Q: What does r²SCAN give for B3O3N (Cm)?
A: The density is 2.12 g/cm³, the energy above competing phases is 61 meV/atom and the cohesive energy is 6.70 eV/atom.

Task: estimate the r2SCAN+rVV10 result for Zn3SnSe5 (P-421m).
Answer: density 5.33 g/cm³, energy above competing phases 20 meV/atom and cohesive energy 3.13 eV/atom

Q: What does r²SCAN give for Ta3S2 (I4/mmm)?
A: The density is 11.16 g/cm³, the cohesive energy is 6.69 eV/atom and the states at Fermi level is 0.343 per eV per atom.

Q: What does r²SCAN give for Ba2Nb2O5 (Cmcm)?
A: The density is 6.61 g/cm³, the energy above competing phases is 32 meV/atom, the cohesive energy is 6.34 eV/atom and the states at Fermi level is 0.26 per eV per atom.